Simulation summary

Q: What does hybrid DFT (HSE06) give for the (001) surface of CuMoO4-III (film thickness 5.8 Å) (remark: not the ground state)?
A: The calculated energy gap is 2.72 eV.

Task: estimate the DFT (r2SCAN) result for an As-for-P substitution in Nb5Si2P (Fmmm) (1 out of 4).
Answer: a 9.268 angstrom, cell length b 9.270 angstrom, lattice parameter c 11.86 angstrom, average of the 10 shortest interatomic distances from the doping site 2.801 angstrom and relative change in mean atomic volume 0.633 %